First-principles data

We ran PET-OMAD-S (machine-learned potential) on Nb substituting for Ag (site 2 of 2) in Ag3AsS4 in Pmn21 (1 in 12) and found that its ΔE_sub is -1.68 eV.